{"compound": "a free-standing (111) film of 5 cation layers cut from polar orthorhombic (Pca21) ZrO2", "system": "polar axis c, with 1 × (O replaced by N on the positive face and H⁺ added on the negative face) per 46 Å² cell", "method": "r2SCAN+rVV10", "remark": "not checked against measurements", "surface stress along the cell's 7.17 Å edge (positive if tensile) [N/m]": 3.54, "surface stress perpendicular to the cell's 7.17 Å edge (positive if tensile) [N/m]": 2.96, "magnitude of the shear surface stress along the cell's 7.17 Å edge [N/m]": 0.18}